Computed values

According to r2SCAN with semicore states, a Zn atom (bonded to 4 O at 1.91 to 2.01 Å) in amorphous InGaZnO4 of low density (4.75 g/cm³) (defect-free, quenched sample 7) (remark: such values missed their lab check; a learned potential made the glass) has a quadrupole coupling C_Q of ⁶⁷Zn of 16.9 MHz.